r²SCAN gives CsYIn2Br6 (space group R3) a V/N of 41.3 A^3/atom. HSE predicts that LiZnPO4 (space group I-4) has a formation enthalpy of -2.31 eV per atom.